First-principles data

formula	symmetry	system	method	remark	result
cubic gallium(III) arsenide (GaAs)	F-43m	substitutional Mn on the Ga site at the As-core undissociated 60° dislocation, Burgers vector 1/2⟨110⟩, line along ⟨110⟩, glide plane (111), core structure: glide set, with a 5/7 ring and a single period, one defect per 16.0 Å of line	HSE06 on r2SCAN geometries	the same calculation in r2SCAN missed its lab check in Si	binding energy to the dislocation (positive if they attract, charge 0) 0.83 eV
the reaction Ta(CH3)3Cl2* → Ta(CH3)3Cl* + Cl* on Al-terminated Al3Ta(110) precovered with 17.2 Al per nm²	-	1.4 nm² cell	harmonic transition-state theory on RPBE//rev-vdW-DF2	may be too fast, as any rise to the separated fragments isn't counted	log10 of the reaction probability per collision from the gas (300 °C) -13.4
low-density amorphous structure of InGaZnO4 at 4.75 grams per cubic centimetre	-	O atom (bonded to 2 In, 1 Ga and 1 Zn; 3.62 Å from the defect) at an O vacancy (charge +2; the missing O was bonded to 3 In and 1 Ga; nearest metals In at 2.0 Å, In at 2.2 Å, Ga at 2.4 Å, In at 2.8 Å and Zn at 3.6 Å)	r2SCAN meta-GGA	such values missed their lab check; a learned potential made the glass; includes a lasting rearrangement of the glass	quadrupole coupling C_Q of ¹⁷O 2.98 MHz; field-gradient asymmetry η 0.44
a-GaZnO (Ga:Zn = 5:1)	-	Ga atom (bonded to 5 O; 3.83 Å from the defect) at interstitial H (charge +1; as a hydroxyl; nearest metals Ga at 2.3 Å, Ga at 2.5 Å, Zn at 2.6 Å, Ga at 2.6 Å and Zn at 3.1 Å)	HSE06 on r2SCAN geometries	such values missed their lab check; a learned potential made the glass	quadrupole coupling C_Q of ⁷¹Ga -11.7 MHz
WOF4* → WOF3* + F* on Si-terminated tetragonal WSi2(112) with 14.5 F/nm² preadsorbed	-	1.24 nm² of surface per periodic cell	harmonic transition-state theory on r2SCAN+rVV10//rev-vdW-DF2	the same calculation in rev-vdW-DF2 missed its lab check on clean surfaces' barriers; the surface itself rearranges; the layer has a lower arrangement that the search missed; the layer rearranges into a higher form than its reference, and a lower one may exist; may include a further rebuilding of the surface; may be too fast, as any rise to the separated fragments isn't counted	log10 of the forward rate constant in s⁻¹ (200 °C) -10.0; log10 of the forward rate constant in s⁻¹ (300 °C) -6.2; log10 of the forward rate constant in s⁻¹ (400 °C) -3.5
c-boron phosphide	-	C at an interstitial site, neutral charge state	r2SCAN + T-matrix and Boltzmann transport	this method missed its lab check; rough, as it's largely extrapolated to long waves	lattice thermal conductivity at 300 K (1e21 defects/cm³) 42.8 W/(m K)
cubic copper (Cu)	Fm-3m	cobalt as a solute on the (111) face, stepped (557) surface, no reconstruction, close-packed A steps, one topmost-layer Cu in the middle of the 12.4 Å wide terrace replaced by Co every 7.6 Å along the step direction	RPBE on rescaled PBEsol geometries	-	magnetic moment of Co 1.6 μB
amorphous In-Ga-Zn-O (In:Ga:Zn = 3:1:2)	-	O atom (bonded to 3 In and 1 Zn; 2.69 Å from the defect) at interstitial H (charge -1; as a hydroxyl; nearest metals Ga at 2.3 Å, Zn at 2.6 Å, In at 2.7 Å, Ga at 2.8 Å and In at 2.8 Å)	r2SCAN meta-GGA	such values missed their lab check; a learned potential made the glass; it may ionize in a larger cell; metals trap two of the electrons, and in HSE06 such forms are almost never as stable as charge +1	quadrupole coupling C_Q of ¹⁷O -3.24 MHz; field-gradient asymmetry η 0.42
baddeleyite-type hafnia	-	complex of Sn on the Hf site and C on the O site, O site surrounded by 3 Hf atoms averaging 2.08 Å away, m_tot(q = +1) = 1 μB, m_tot(q = 0) = 2 μB	HSE06 hybrid DFT	one charge is never the lowest (negative U); the spin is unsure; one vibration describes it poorly; such values missed their lab check	Huang Rhys factor (charge +1, from the geometry of charge 0) 29; effective phonon energy (charge +1, along the +1/0 configuration coordinate) 86 meV; effective phonon energy (charge 0, along the +1/0 configuration coordinate) 36 meV
rhombohedral BaTiO3	R3m	interstitial Mo	r2SCAN with HSE06 band edges	a lower state may be missing; the guest may have taken a host atom's site; a further charge may be stable	highest stable charge 6 e
wurtzite AlN co-doped with Zn (16.7% of cation sites) and Ti (16.7% of cation sites)	-	biaxially strained (+3%) (0001) film, single Al32Zn8Ti8N48 SQS, coherent polarization reversal through the layered hexagonal phase	DFT (PBEsol)	not checked against measurements	switching barrier 115.0 meV per formula unit; energy of the reversed state relative to the start, with the dopants left in place -2.5 meV per formula unit; spontaneous polarization (half the charge switched along c) 111.1 μC/cm²
aqueous cleavage of the Si-O bond of Si(OH)3-OPO(OH)2 (a cluster model of phosphosilicate glass) by two HF	-	3 extra explicit H2O, [preassociated etchant] = 1 M, associative mechanism	ωB97M-V/C-PCM//B3LYP-D4	this method missed its lab check	Gibbs energy barrier at 25 °C (largest rise from the reactants or any minimum reached first) 37.2 kJ/mol; log10 of the Eyring rate per bond in s⁻¹ (25 °C, 1 mol/L of preassociated etchant) 6.3